Computed values

With HSE, we obtain for a (100)-oriented surface of PtNi$_3$Al$_4$ (I4/mmm, tetragonal) (10.3 Å slab) (remark: doubtful: it includes the strain energy of another functional's geometry) a surface energy of 1.60 J/m².
Calculations on a (11$\bar{2}$0)-oriented surface of Si$_4$CGe$_3$ (P3m1, trigonal) (7.4 Å slab) with r²SCAN yield a mean distance to the nearest neighbour of 2.179 Å, a distance between the film's outermost nuclei of 6.610 Å and a shortest distance between two atoms of 1.789 Å.
With HSEsol, we obtain for the (10-10) surface of AuCuSn2 (P-3m1) (11.0 Å film) a work function of 4.48 eV.
With r²SCAN+SOC, we obtain for neutral C at an interstitial site ($\mathrm{C_{i}}$) in WPd$_{12}$ (Im$\bar{3}$, cubic) (26-atom host supercell, W-rich regime) (remark: doubtful: it includes the strain energy of another functional's geometry) a formation energy of 0.98 eV.
With DFT-LDA, we obtain for a Bi atom occupying a Ti lattice site ($\mathrm{Bi_{Ti}}$) (6-fold site) in Ti$_4$ZnN$_3$ (P6$_3$/mmc, hexagonal) (dopant: Bi, 12.5%) a density of states within about 0.4 eV of the Fermi level of 0.444 states/eV per atom.
Calculations on a neutral F vacancy ($\mathrm{V_{F}}$) in NiRhF$_6$ (P312, trigonal) (simulation box of 24 atoms) with HSE12s (remark: doubtful) yield a calculated widest gap near the Fermi level of 1.773 eV, a calculated gap between filled and empty levels of 1.334 eV, a net spin moment of the cell of 6 μB and a largest spin moment on one atom of 1.823 μB.
With OFR2, we obtain for TiNiGe (P4/nmm, tetragonal) a density of states within about 0.4 eV of the Fermi level of 0.567 states/eV per atom.
With SevenNet-0 (machine-learned potential), we obtain for WPd$_8$ (I4/mmm, tetragonal) an elastic constant C44 of 68.09 GPa, a Poisson's ratio (Hill average) of 0.376, a longitudinal speed of sound in a polycrystal of 4.363 km/s, a transverse speed of sound in a polycrystal of 1.946 km/s and an elastic Debye temperature of 262.5 K.
With SevenNet-l3i5 (machine-learned potential), we obtain for BaAl$_2$O$_4$ (Ama2, orthorhombic) a bulk modulus of 84 GPa.
Calculations on an As atom occupying a Se lattice site ($\mathrm{As_{Se}}$) (next to 3 Cd and 1 Mg) in ordered Mg$_{0.125}$Cd$_{0.75}$Zn$_{0.125}$Se (I$\bar{4}$m2, tetragonal) (1 out of 16) with PBEsol+SOC yield a largest orbital moment on one atom, in size of 0.020 μB.
Calculations on a (110)-oriented surface of Zr$_4$RuRh (P4/mmm, tetragonal) (6.9 Å slab) with HSE yield a work function of 3.76 eV.
With GGA-PBEsol, we obtain for the (010) surface of InGaTe3 (P21/c) (8.1 Å film) an ionization potential of 5.23 eV.